Computed values

[DFT (r2SCAN)] AgCuCa₃ (No. 11): 44 component of the elastic stiffness tensor in Voigt notation = 20.0 GPa, 55 component of the elastic stiffness tensor in Voigt notation = 14.7 GPa, 66 component of the elastic stiffness tensor in Voigt notation = 19.9 GPa, 15 component of the elastic stiffness tensor in Voigt notation = -1.8 GPa, 25 component of the elastic stiffness tensor in Voigt notation = 4.3 GPa, 35 component of the elastic stiffness tensor in Voigt notation = -5.5 GPa
[r2SCAN+U+rVV10] CoCsCl₃ (No. 194): electron effective mass = 47.00 m_0
[DFT (r2SCAN)] Sn₃Co (No. 11): saturation magnetic polarisation J_s = 0.13 T, P(E_F) = 4 %
[DFT (r2SCAN)] Zn₂Au₈Cu (No. 12): real part ε_1 of the complex permittivity for 633 nm light = -14, ε″(633 nm) = 4.8